DFT results

NH-covered TiN(111) with one group on every site that the next nitrogen layer would occupy, reaction N-H* + MoF6 → N-MoF5* + HF, supercell area of 0.93 nm² by optB88-vdW//r2SCAN+rVV10 (remark: r2SCAN+rVV10 missed its lab check on barriers) → transition-state energy (relative to the separated reactants) -0.05 eV
a-SiO2 with an OH site density of 4.1 sites/nm², reaction O-H* + Mo(NMe2)4 → O-Mo(NMe2)3* + HNMe2 (Mo(NMe2)4 = tetrakis(dimethylamido)molybdenum) at a full inhibitor layer of bis(dimethylamino)dimethylsilane (bound by SiMe2(NMe2)2 + H* → SiC4H12N* + C2H7N; 2.1 per nm²), less one molecule per cell,, supercell area of 1.45 nm² by rev-vdW-DF2//r2SCAN+rVV10 (remark: not checked against measurements; one patch of a glass that a learned potential made; the reference layer relaxed to a lower form; the slab has a lower form) → transition-state energy (relative to the separated reactants) -0.08 eV, activation barrier (from the adsorbed state) 0.57 eV, reaction energy (from the separated reactants to the adsorbed products) -0.80 eV, reaction energy (from the separated reactants to the separated products) -0.49 eV